HSE06 on r²SCAN geometries predicts that a Zn atom (bonded to 4 O at 1.93 to 2.09 Å) in amorphous indium-zinc oxide (1:5 In:Zn) (pristine structure from quench run 6) (remark: such values missed their lab check; a learned potential made the glass) has an electric quadrupole interaction constant C_Q(⁶⁷Zn) of -17.6 MHz.